r2SCAN+rVV10 run on Ir(111), with a quarter layer of O in fcc hollows (2×2), band of the umbrella of CH3 bonded to C (mixed with the C-C stretch of CH bonded to two C and Ru; bend of CH bonded to two C and Ru; one mode per cell) at the reacting site after the step Ru(EtCp)2 → C14H17Ru* + H* (Ru(EtCp)2 dissociates at a C-H bond of an ethyl's CH3), 1.0 nm² cell (remark: not checked against measurements; the product may have lower forms) finished: IR intensity per cell with the field normal to the surface = 0.1 km/mol
harmonic transition-state theory on optB88-vdW//rev-vdW-DF2 run on dissociation step *Co(PF3)4 → *Co(PF3)3 + *PF3 on the (0001) facet of Co (remark: the same calculation in rev-vdW-DF2 missed its lab check on barriers) finished: log10 kf(200 °C) in s⁻¹ = 7.0, log10 kf(300 °C) in s⁻¹ = 8.1, log10 kf(400 °C) in s⁻¹ = 8.9
RPBE on rescaled r2SCAN geometries run on MoSi2 [No. 139], interstitial phosphorus diffusion, on the way P takes a site of Si and pushes that atom out (remark: not checked against measurements) finished: migration barrier for 3D diffusion without ZPE correction = 1.41 eV, activation energy for three-dimensional migration including r2SCAN zero-point energy = 1.39 eV
r2SCAN+rVV10 run on α-Al2O3(0001) (hydroxylated, bridging OH: 15.3 nm⁻²), band of the Al-O stretch of OH bonded to two Al and Hf (one mode per cell) at the reacting site before the step O-H* + O-Hf(OH)3* → (O)2Hf(OH)2* + H2O (earlier: HfCl4 binds at O-H and loses Cl as HCl, then H2O replaces the grafted group's Cl with OH, releasing HCl (three times)), 1.4 nm² cell (remark: not checked against measurements; less sure, as it couples to atoms that were held) finished: IR intensity per cell with the field normal to the surface = 2.6 km/mol
RPBE at r2SCAN's lattice run on MgO, vacancy-boron pair (v_O–B_Mg), charge +2, Cs symmetry finished: average B–O bond length over 3 bonds to the defect B = 1.418 angstrom
r2SCAN run on amorphous In-Zn oxide (In:Zn = 2:1), O atom (bonded to 3 In and 1 Zn; 3.91 Å from the defect) at an O vacancy (charge +2; the missing O was bonded to 2 In and 1 Zn; nearest metals In at 2.1 Å, Zn at 2.4 Å, In at 3.0 Å, Zn at 3.0 Å and In at 3.2 Å) (remark: such values missed their lab check; a learned potential made the glass; includes a lasting rearrangement of the glass) finished: C_Q(¹⁷O) = 1.96 MHz, quadrupole asymmetry parameter η = 0.39
PBEsol on r2SCAN geometries run on RuTi [No. 221], manganese on the titanium site, rich limits set by the pure elements or spontaneous vacancies, ignoring other compounds (remark: not checked against measurements; may not be converged with the cell's size) finished: dissolution energy of Mn from bulk Mn (Ru-rich) = 0.25 eV, dissolution energy of Mn from bulk Mn (Ti-rich) = 1.76 eV
a mean-field microkinetic model on r2SCAN+rVV10//rev-vdW-DF2 (worse than guessing on published processes) run on thermal ALD of NiSi on Ni/Si-terminated NiSi(010) (axes b < a < c) from NiCp2, then SiH2Cl2, doses: 10 Pa for 2 s then 100 Pa for 10 s, with 5 s purges (remark: this model missed its lab check; growth from the precursor alone may be false; the model has no sink for the precursor's carbon, so any that stays limits growth; some by-products' volatility is assumed; no growth of NiSi; that may be false, as this functional puts deposition too far uphill) finished: net growth per cycle (GPC) of Ni at 100 °C = 0.00 atoms/nm², net growth per cycle (GPC) of Si at 100 °C = 0.016 atoms/nm²
r2SCAN+rVV10 run on Ca-Zr co-doped wurtzite AlN with 16.7% Ca and 16.7% Zr on the cation sites, (0001) film at 0% biaxial strain, one quasi-random Al32Ca8Zr8N48 cell, uniform polarization reversal through the layered hexagonal structure (remark: not checked against measurements) finished: energy barrier to polarisation reversal, ΔEb = 307.2 meV per formula unit, energy of the polarization-reversed state with respect to the starting state, for a fixed dopant arrangement = -16.9 meV per formula unit, spontaneous polarization Ps (half the switched charge along c) = 111.1 μC cm⁻²
r2SCAN+rVV10 run on polar Pca2₁ phase of HfO2 with 6.25 cat.% La and compensating vacancies on 1.56% of O sites, (111) film at +1% biaxial strain, one quasi-random Hf30La2O63 cell, uniform polarization reversal through the tetragonal structure (remark: this method missed its lab check; real films switch at far lower fields) finished: Ec,int from the path's maximum slope, forward direction = 12.7 MV/cm, backward-switching intrinsic Ec, from the steepest gradient of the energy–polarization path = 10.3 MV/cm
HSE06 run on α-quartz GeO2, hydrogen-fluorine pair (H_i–F_O), charge +1, spin 1/2, about C1 symmetry, nucleus: O with 2 Ge at 1.76 Å, 1.76 Å from the atom with the most spin (remark: this charge is never the stable one) finished: isotropic ¹⁷O hyperfine constant A_iso = -56.5 MHz, axial component of the ¹⁷O hyperfine tensor, (A∥ − A_iso)/2 = -19.4 MHz, oxygen-17 quadrupole coupling constant (QCC) = -6.58 MHz, η = 0.88, spin-up minus spin-down electron count in the atom's Voronoi cell = 0.110 electrons, s-projected spin magnetization within the atom's PAW sphere = 0.007 electrons
HSE06-D3(BJ)//r2SCAN+rVV10 run on clean (0001) face of hexagonal-phase La2O3, reaction La(tfac)* + Htfac(g) → La(tfac)2* + H* (on O) (tfac = trifluoroacetylacetonate) at a top La atom (originally bonded to 6 O), 1.20 nm² cell (remark: not checked against measurements; crowded by its periodic images) finished: reaction energy of ligand uptake = -2.63 eV
r2SCAN on PBEsol geometries run on Ta [No. 229], Ta-site Ge impurity at the mixed dislocation (b = 1/2⟨111⟩, character angle 71°), Burgers vector 1/2⟨111⟩, line along ⟨111⟩, glide plane (110), one defect per 8.5 Å of line (remark: this method missed its lab check) finished: segregation energy to the dislocation, sign chosen so that positive means attraction = 0.97 eV
r2SCAN run on O vacancy holding one H in amorphous In-Sc oxide (In:Sc = 5:1), charge 0, with H bonded to In at 1.84 Å, In at 2.02 Å, and 2.62 Å from the nearest O (remark: a learned potential made the glass) finished: Bader charge of H = -0.40 e
r2SCAN+rVV10 run on polar orthorhombic (Pca21) HfO2 with Y on 12.5% of the cation sites and compensating vacancies on 3.12% of the O sites, clamped to the polar phase's (001) plane at +2% biaxial strain, in its own lowest orientation, one quasi-random Hf28Y4O62 cell (remark: not checked against measurements) finished: computed band-gap energy (counting any defect levels) = 4.27 eV
r2SCAN-D4//ωB97X-D3(BJ) run on post-reaction complex of the ligand exchange InF3 + SiCl(CH3)3 → InClF2 + SiF(CH3)3 in the gas phase, singlet (remark: not checked against measurements) finished: relative enthalpy at 298 K (vs. separated reactants) = -178.9 kJ/mol
LC-ωPBE-D3(BJ)/SMD//B3LYP-D4 run on B–N bond cleavage in B(NH2)(OH)–NHB(NH2)2 (cluster model of BN) by aqueous HF with H3O⁺, 3 further explicit waters, etchant at 1 mol/L, its parts already together, associative path (remark: this method missed its lab check; probably overstates the barrier, as another protonated group would leave first; rough, as its top isn't a saddle) finished: lg(k/s⁻¹) per bond from Eyring theory at 25 °C and c(preassociated etchant) = 1 mol/L = 0.3
r2SCAN with a full core hole run on InGaZnO4 (amorphous, quench rate = 3 K/ps), O atom (neighbours Ga at 1.84 Å (which has 4 O), Ga at 1.88 Å (4 O), In at 2.09 Å (6 O)), defect-free, quenched sample 7, 1 eV broadening, energy scale calibrated to ZnO's measured peak (remark: not checked against measurements; a learned potential made the glass) finished: O K-edge absorption intensity at the top of peak 1 of 3 (as a cross section) = 1.24 Mb, peak absorption cross section at the oxygen K edge (2nd peak out of 3) = 0.63 Mb, maximum cross-section of the 3rd of 3 peaks in the O K-edge absorption spectrum = 0.40 Mb
HSE06 run on HfZrO4 [No. 7], aluminum on the hafnium site, net spin 2 μB at charge +1 and 1 μB at charge 0 (remark: the same atoms are lower as another defect) finished: mass-weighted atomic displacement between the relaxed +1 and 0 charge states = 3.95 amu^½ Å, peak atomic displacement for the +1/0 charge-state pair = 0.47 angstrom
PBEsol on HSE06 geometries run on BN [F-43m], Cr on B's site, charge -2, spin 5/2, about Td symmetry, nucleus: Cr with 4 N at 1.88 Å, part of the defect and with the most spin (remark: transition-metal guests' couplings missed their lab check; the orbital term is left out, and may be large) finished: isotropic component of the chromium-53 hyperfine tensor = 11.9 MHz, b(⁵³Cr) (hyperfine convention A∥ = a_iso + 2b) = 0.00 MHz
optB86b-vdW on r2SCAN geometries run on MoP [P-6m2], Pd migration by the vacancy mechanism, on Mo's site, paired with a vacancy of Mo (remark: not checked against measurements; a structure wasn't relaxed in its final electronic state) finished: solute–vacancy binding energy (positive = attractive) = 0.20 eV
r2SCAN run on HfB2 [P6/mmm], F trapped at a vacancy of B, F next to 3 Hf and 4 B, including the vacancy's formation, F taken from F2 gas, removed B referred to the pure element (remark: not checked against measurements) finished: solution energy E_sol excluding zero-point energy = 2.73 eV, ZPE-corrected solution energy = 2.79 eV
optB88-vdW//rev-vdW-DF2 run on SiHCl2 on the Si-terminated tetragonal WSi2(112) surface at an initial Br coverage of 6.4 atoms/nm², 1.24 nm² cell (remark: the same calculation in rev-vdW-DF2 missed its lab check on clean surfaces; the surface itself rearranges; the layer rearranges into a higher form than its reference, and a lower one may exist; the layer has a lower arrangement that the search missed) finished: reaction energy to form it from the gases HCl, SiH4 and H2 = -1.63 eV
r2SCAN+rVV10//rev-vdW-DF2 run on dissociation of adsorbed CH3C(O)O into adsorbed CH2C(O)O and H on Pt(111) (remark: not checked against measurements) finished: reaction energy relative to isolated adsorbed species, without coadsorbate interactions = 0.40 eV
LAK on r2SCAN geometries run on substitutionally Sn-doped MgZnO2 (Pmc21, 6.25% of Zn sites, 1.3×10²¹ cm⁻³), ordered alloy, periodic array of neutral dopants, at the undoped r2SCAN lattice, no spin-orbit coupling (remark: not checked against measurements) finished: computed average energy of the Sn s in-gap band measured from the valence-band maximum = 1.71 eV, computed bottom of the Sn s level in the gap, above the valence band edge = 1.50 eV, computed E_top − E_VBM of the Sn s in-gap band = 1.77 eV, electron filling of the in-gap Sn s impurity band = 100 %, Sn character of the Sn s-like in-gap state = 28 %
transition-state theory with Eckart tunneling on ωB97M-V//ωB97X-D3(BJ) run on gas-phase protolysis Ti(CH3)2Cp2 + CH3OH → Ti(CH3O)(CH3)2Cp + CpH (remark: this method missed its lab check on rates; part of the path wasn't followed, so the barrier may be higher) finished: log10 k_HPL at 100 °C (k in cm³/molecule/s) = -25.6, log10 k_HPL at 200 °C (k in cm³/molecule/s) = -23.3, log10 k_HPL at 300 °C (k in cm³/molecule/s) = -21.7, log10 k_HPL at 400 °C (k in cm³/molecule/s) = -20.5
optB88-vdW//rev-vdW-DF2 run on reaction HfH(cyclo[CCHCHCHCH])Cp(NH)Cl* → HfH(cyclo[CCHCHCHCH])CpCl* + NH* on Hf/N-terminated HfN(100) (remark: this method puts whole depositions too far uphill) finished: reaction energy relative to isolated adsorbed species, without coadsorbate interactions = 1.35 eV
HSE06-D3(BJ)//r2SCAN+rVV10 run on bare β-Ga2O3(010) slab, etch step *OH + *OH → *O + H2O(g) (H2O forming from OH and a neighbouring OH; once the site has reacted with 2 HF), 1.37 nm² cell (remark: not checked against measurements; a better way to the gas may need less; the product is barely a minimum; the surface is metastable, as it has a lower form) finished: desorption energy of the gas-phase product = 1.03 eV
HSE06 on r2SCAN geometries run on amorphous In-Ga-Zn oxide (In:Ga:Zn = 1:2:1), Ga atom (neighbours O at 1.84, 1.89 and 2.14 Å; H at 1.99 Å; nearest metal Zn at 2.73 Å; 1.87 Å from the defect) with the most spin in its sphere at an O vacancy holding one H (charge 0; as H on metal; the missing O was bonded to 2 Ga and 1 Zn; nearest metals Ga at 1.7 Å, Ga at 1.9 Å, Zn at 2.6 Å, Ga at 3.0 Å and Ga at 3.2 Å) (remark: a learned potential made the glass; it may ionize in a larger cell; this form is never the stable one in HSE06) finished: s-projected atomic spin population (PAW sphere) = 0.189 electrons, l = 1 projected spin population in the atom's PAW augmentation sphere = 0.109 electrons, d spin density integrated over the atom's PAW sphere = 0.004 electrons
r2SCAN with half a core hole run on amorphous In-Zn-O with In:Zn = 1:5, O atom (neighbours Zn at 1.94 Å (which has 4 O), Zn at 2.02 Å (4 O), In at 2.11 Å (5 O), In at 2.31 Å (5 O); 2.4 Å from the defect) at an O vacancy (charge +2; the missing O was bonded to 2 In and 2 Zn; nearest metals Zn at 2.3 Å, Zn at 2.4 Å, In at 2.4 Å, In at 2.7 Å and Zn at 2.9 Å), 1 eV broadening, energy scale calibrated to ZnO's measured peak (remark: such values missed their lab check; a learned potential made the glass) finished: O K-edge onset energy (σ = 0.25 Mb) = 531.60 eV, O K-edge absorption centroid position in the 528–548 eV window = 538.49 eV, photon energy of the 1st of 4 absorption maxima at the oxygen K edge = 533.8 eV, energy of the 2nd of 4 maxima in the oxygen K-edge X-ray absorption spectrum = 536.1 eV, energy position of peak 3 of 4 in the O K-edge absorption spectrum = 539.0 eV, oxygen K-edge absorption peak energy (4th of 4 peaks) = 542.0 eV
r2SCAN run on RhAl [No. 221], interstitial argon diffusion, at the highest saddle for diffusion in three dimensions, Ar next to 4 Al and 2 Rh finished: Bader charge on Ar = -0.48 e, Bader atomic volume of argon = 13.3 Å^3
rev-vdW-DF2 run on bare Ti(0001) substrate, ordered monolayer of the phosphonic acid C8H19O3P (R-PO(OH)2 → RPO3H* + ½ H2, R = octyl), 3.37 molecules per nm², 1 per cell (remark: this kind of calculation missed its lab check; r2SCAN+rVV10's magnetism here may be an artefact; such changes were mostly too negative; a packing that reacted further is lower, so the layer may not last; without spin, though the layer may be magnetic) finished: ΔWF upon coating = -1.87 eV